Simulation summary

r2SCAN+rVV10 gives a film of rhombohedral B13C2(01-12) on orthorhombic CaTiO3(010) (remark: this method failed a lab check: work of separation) a work of interfacial separation of 3.52 J m-2.
r2SCAN+rVV10 gives P63/mmc V2AlC(0001) on Cm B4C(010) (remark: this method failed a lab check: work of separation) a work of interfacial separation of 4.73 J m-2.